Calculated properties

At the PBEsol level, ordered Ca0.5Sr0.5O2 (I422) (-1.5% uniaxial strain along [001]) shows a ⟨ε⊥⟩ of 0.218 %. At the PBEsol level, BaCrSb2 (I4/mmm) (-1.5% uniaxial strain along [001]) shows a ⟨ε⊥⟩ of 0.547 %.